First-principles data

loss of Cl⁻ from AlFCl on gas-phase electron attachment to leave neutral AlF by CCSD(T)//ωB97X-D3(BJ) (remark: not checked against measurements) -> thermochemical threshold energy at 0 K -0.68 eV
clean tungsten (110) surface, reaction [C5H7O2]* + MoF6 → F* + [C5H7O2]MoF5* at a full inhibitor layer of acetylacetone (enol) (bound by Hacac → C5H7O2* + ½ H2; 2.7 per nm²), 1.48 nm² supercell, gas pressure 10 Pa by transition-state theory on r²SCAN+rVV10 (remark: not checked against measurements; each molecule is taken to wait as the bound ion; from a constrained structure, not a true saddle; its electronic state is in doubt; the adsorbed precursor is ionized, so this holds only at about one per cell; with estimated vibrations) -> log10 of the prefactor of the reaction from the adsorbed state in s⁻¹ (400 °C) 12.0, log10 of the rate constant of the reaction from the adsorbed state in s⁻¹ (400 °C) 5.0
atomic F adsorbed on Al-terminated RuAl(100) precovered with 4.7 I per nm², 1.07 nm² cell by RPBE//rev-vdW-DF2 (remark: the same calculation in rev-vdW-DF2 missed its lab check on clean surfaces) -> adsorption energy (negative if bound) -5.03 eV, change in adsorption energy from the clean surface (positive if weaker) 0.53 eV
electron-induced dipolar dissociation of gaseous HfBr₂ into Br⁻ and HfBr⁺ by CCSD(T)//ωB97X-D3(BJ) (remark: not checked against measurements) -> thermochemical threshold energy at 0 K 8.25 eV